According to r2SCAN+rVV10 shifted to the HSE06 gap, K3AtBr2 in P-3m1 has a photon energy at which the direct absorption coefficient reaches 1 μm⁻¹ of 4.13 eV, a calculated excess of the optical onset over the energy gap of 0.08 eV, a photon energy at which the direct absorption coefficient reaches 10 μm⁻¹ of 5.66 eV, an α at 589 nm (direct transitions only) of 0.00 per μm and an ideal solar cell efficiency for a 0.5 μm thick absorber with direct absorption only of 0.0 %.

At the r2SCAN shifted to the HSE06 gap level, FrCuInF6 in Imma shows a photon energy at which the direct absorption coefficient reaches 1 μm⁻¹ of 4.61 eV, a calculated excess of the optical onset over the energy gap of 0.16 eV, a photon energy at which the direct absorption coefficient reaches 10 μm⁻¹ of 6.13 eV, an α at 589 nm (direct transitions only) of 0.00 per μm and an ideal solar cell efficiency for a 0.5 μm thick absorber with direct absorption only of 0.0 %.

According to r2SCAN shifted to the HSE06 gap, Ag3SbCl2F6 in C2/m has a photon energy at which the direct absorption coefficient reaches 1 μm⁻¹ of 3.77 eV, a calculated excess of the optical onset over the energy gap of 0.81 eV, a photon energy at which the direct absorption coefficient reaches 10 μm⁻¹ of 4.48 eV, an α at 589 nm (direct transitions only) of 0.00 per μm and an ideal solar cell efficiency for a 0.5 μm thick absorber with direct absorption only of 0.9 %.

At the r2SCAN+rVV10 shifted to the HSE06 gap level, C14H15O22S4Sc3 in P-1 shows a photon energy at which the direct absorption coefficient reaches 1 μm⁻¹ of 4.69 eV, a calculated excess of the optical onset over the energy gap of 0.10 eV, a photon energy at which the direct absorption coefficient reaches 10 μm⁻¹ of 4.82 eV, an α at 589 nm (direct transitions only) of 0.00 per μm and an ideal solar cell efficiency for a 0.5 μm thick absorber with direct absorption only of 0.0 %.

At the r2SCAN shifted to the HSE06 gap level, Rb6CaO4 in P6_3mc shows a photon energy at which the direct absorption coefficient reaches 1 μm⁻¹ of 3.31 eV, a calculated excess of the optical onset over the energy gap of 0.48 eV, a photon energy at which the direct absorption coefficient reaches 10 μm⁻¹ of 3.73 eV, an α at 589 nm (direct transitions only) of 0.00 per μm and an ideal solar cell efficiency for a 0.5 μm thick absorber with direct absorption only of 2.0 %.

At the r2SCAN+rVV10 shifted to the HSE06 gap level, K5AtCl4 in R-3m shows a photon energy at which the direct absorption coefficient reaches 1 μm⁻¹ of 4.03 eV, a calculated excess of the optical onset over the energy gap of 0.16 eV, a photon energy at which the direct absorption coefficient reaches 10 μm⁻¹ of 5.91 eV, an α at 589 nm (direct transitions only) of 0.00 per μm and an ideal solar cell efficiency for a 0.5 μm thick absorber with direct absorption only of 0.1 %.

According to r2SCAN+rVV10 shifted to the HSE06 gap, C8H11N4NaO8 in P-1 has a photon energy at which the direct absorption coefficient reaches 1 μm⁻¹ of 4.00 eV, a calculated excess of the optical onset over the energy gap of 0.10 eV, a photon energy at which the direct absorption coefficient reaches 10 μm⁻¹ of 4.96 eV, an α at 589 nm (direct transitions only) of 0.00 per μm and an ideal solar cell efficiency for a 0.5 μm thick absorber with direct absorption only of 0.0 %.

At the r2SCAN shifted to the HSE06 gap level, Fr2RbAmF6 in R-3m shows a photon energy at which the direct absorption coefficient reaches 1 μm⁻¹ of 3.76 eV, a calculated excess of the optical onset over the energy gap of 0.04 eV, a photon energy at which the direct absorption coefficient reaches 10 μm⁻¹ of 7.69 eV, an α at 589 nm (direct transitions only) of 0.00 per μm and an ideal solar cell efficiency for a 0.5 μm thick absorber with direct absorption only of 0.1 %.

At the r2SCAN+U shifted to the HSE06 gap level, CaMn2(P2O7)2 in P1 shows a photon energy at which the direct absorption coefficient reaches 1 μm⁻¹ of 3.06 eV, a calculated excess of the optical onset over the energy gap of 0.15 eV, a photon energy at which the direct absorption coefficient reaches 10 μm⁻¹ of 5.11 eV, an α at 589 nm (direct transitions only) of 0.00 per μm and an ideal solar cell efficiency for a 0.5 μm thick absorber with direct absorption only of 3.9 %.

At the r2SCAN shifted to the HSE06 gap level, Cs2V2O6·H2O in Pbcm shows a photon energy at which the direct absorption coefficient reaches 1 μm⁻¹ of 4.76 eV, a calculated excess of the optical onset over the energy gap of 0.06 eV, a photon energy at which the direct absorption coefficient reaches 10 μm⁻¹ of 5.05 eV, an α at 589 nm (direct transitions only) of 0.00 per μm and an ideal solar cell efficiency for a 0.5 μm thick absorber with direct absorption only of 0.0 %.

At the r2SCAN+rVV10 shifted to the HSE06 gap level, C6H17Cl2N3O5Pt in P-1 shows a photon energy at which the direct absorption coefficient reaches 1 μm⁻¹ of 4.09 eV, a calculated excess of the optical onset over the energy gap of 0.04 eV, a photon energy at which the direct absorption coefficient reaches 10 μm⁻¹ of 4.64 eV, an α at 589 nm (direct transitions only) of 0.00 per μm and an ideal solar cell efficiency for a 0.5 μm thick absorber with direct absorption only of 0.0 %.

According to r2SCAN+rVV10 shifted to the HSE06 gap, NaAgRe2O8 in C2/m has a photon energy at which the direct absorption coefficient reaches 1 μm⁻¹ of 4.16 eV, a calculated excess of the optical onset over the energy gap of 0.17 eV, a photon energy at which the direct absorption coefficient reaches 10 μm⁻¹ of 4.30 eV, an α at 589 nm (direct transitions only) of 0.00 per μm and an ideal solar cell efficiency for a 0.5 μm thick absorber with direct absorption only of 0.0 %.

At the r2SCAN shifted to the HSE06 gap+SOC level, NaTlSiF6 in P312 shows a photon energy at which the direct absorption coefficient reaches 1 μm⁻¹ of 6.50 eV, a calculated excess of the optical onset over the energy gap of 0.12 eV, a photon energy at which the direct absorption coefficient reaches 10 μm⁻¹ of 6.52 eV, an α at 589 nm (direct transitions only) of 0.00 per μm and an ideal solar cell efficiency for a 0.5 μm thick absorber with direct absorption only of 0.0 %.

At the r2SCAN shifted to the HSE06 gap level, CaCoOS in P6_3mc shows a photon energy at which the direct absorption coefficient reaches 1 μm⁻¹ of 3.37 eV, a calculated excess of the optical onset over the energy gap of 0.04 eV, a photon energy at which the direct absorption coefficient reaches 10 μm⁻¹ of 3.59 eV, an α at 589 nm (direct transitions only) of 0.00 per μm and an ideal solar cell efficiency for a 0.5 μm thick absorber with direct absorption only of 1.9 %.

According to r2SCAN shifted to the HSE06 gap, Li2BaP2O7 in C2/c has a photon energy at which the direct absorption coefficient reaches 1 μm⁻¹ of 8.14 eV, a calculated excess of the optical onset over the energy gap of 0.71 eV, a photon energy at which the direct absorption coefficient reaches 10 μm⁻¹ of 8.89 eV, an α at 589 nm (direct transitions only) of 0.00 per μm and an ideal solar cell efficiency for a 0.5 μm thick absorber with direct absorption only of 0.0 %.

According to r2SCAN shifted to the HSE06 gap, CaGe(SO4)3 in R3c has a photon energy at which the direct absorption coefficient reaches 1 μm⁻¹ of 5.37 eV, a calculated excess of the optical onset over the energy gap of 0.68 eV, a photon energy at which the direct absorption coefficient reaches 10 μm⁻¹ of 7.28 eV, an α at 589 nm (direct transitions only) of 0.00 per μm and an ideal solar cell efficiency for a 0.5 μm thick absorber with direct absorption only of 0.0 %.

According to r2SCAN+rVV10 shifted to the HSE06 gap, NaIn2PuBr6 in R3 has a photon energy at which the direct absorption coefficient reaches 1 μm⁻¹ of 4.05 eV, a calculated excess of the optical onset over the energy gap of 1.05 eV, a photon energy at which the direct absorption coefficient reaches 10 μm⁻¹ of 5.19 eV, an α at 589 nm (direct transitions only) of 0.00 per μm and an ideal solar cell efficiency for a 0.5 μm thick absorber with direct absorption only of 0.9 %.

According to r2SCAN shifted to the HSE06 gap, PbZrO3 in Amm2 has a photon energy at which the direct absorption coefficient reaches 1 μm⁻¹ of 4.01 eV, a calculated excess of the optical onset over the energy gap of 0.32 eV, a photon energy at which the direct absorption coefficient reaches 10 μm⁻¹ of 4.71 eV, an α at 589 nm (direct transitions only) of 0.00 per μm and an ideal solar cell efficiency for a 0.5 μm thick absorber with direct absorption only of 0.0 %.

At the r2SCAN shifted to the HSE06 gap level, Tl2BaMo2O8 in R-3m shows a photon energy at which the direct absorption coefficient reaches 1 μm⁻¹ of 4.71 eV, a calculated excess of the optical onset over the energy gap of 0.05 eV, a photon energy at which the direct absorption coefficient reaches 10 μm⁻¹ of 4.84 eV, an α at 589 nm (direct transitions only) of 0.00 per μm and an ideal solar cell efficiency for a 0.5 μm thick absorber with direct absorption only of 0.0 %.

According to r2SCAN shifted to the HSE06 gap, Ba2MgSi2O7 in P-421m has a photon energy at which the direct absorption coefficient reaches 1 μm⁻¹ of 6.77 eV, a calculated excess of the optical onset over the energy gap of 0.50 eV, a photon energy at which the direct absorption coefficient reaches 10 μm⁻¹ of 7.40 eV, an α at 589 nm (direct transitions only) of 0.00 per μm and an ideal solar cell efficiency for a 0.5 μm thick absorber with direct absorption only of 0.0 %.

At the r2SCAN shifted to the HSE06 gap level, K3Al2(PO4)3 in Pna21 shows a photon energy at which the direct absorption coefficient reaches 1 μm⁻¹ of 7.48 eV, a calculated excess of the optical onset over the energy gap of 1.19 eV, a photon energy at which the direct absorption coefficient reaches 10 μm⁻¹ of 8.83 eV, an α at 589 nm (direct transitions only) of 0.00 per μm and an ideal solar cell efficiency for a 0.5 μm thick absorber with direct absorption only of 0.0 %.

According to r2SCAN shifted to the HSE06 gap, Hf2ON2 in P1 has a photon energy at which the direct absorption coefficient reaches 1 μm⁻¹ of 3.62 eV, a calculated excess of the optical onset over the energy gap of 0.46 eV, a photon energy at which the direct absorption coefficient reaches 10 μm⁻¹ of 4.23 eV, an α at 589 nm (direct transitions only) of 0.00 per μm and an ideal solar cell efficiency for a 0.5 μm thick absorber with direct absorption only of 1.2 %.

According to r2SCAN+U shifted to the HSE06 gap, CuMg30TiO32 in P4/mmm has a photon energy at which the direct absorption coefficient reaches 1 μm⁻¹ of 4.28 eV, a calculated excess of the optical onset over the energy gap of 1.02 eV, a photon energy at which the direct absorption coefficient reaches 10 μm⁻¹ of 4.33 eV, an α at 589 nm (direct transitions only) of 0.00 per μm and an ideal solar cell efficiency for a 0.5 μm thick absorber with direct absorption only of 0.2 %.

According to r2SCAN shifted to the HSE06 gap, Li6WO6 in R-3 has a photon energy at which the direct absorption coefficient reaches 1 μm⁻¹ of 5.07 eV, a calculated excess of the optical onset over the energy gap of 0.10 eV, a photon energy at which the direct absorption coefficient reaches 10 μm⁻¹ of 5.32 eV, an α at 589 nm (direct transitions only) of 0.00 per μm and an ideal solar cell efficiency for a 0.5 μm thick absorber with direct absorption only of 0.0 %.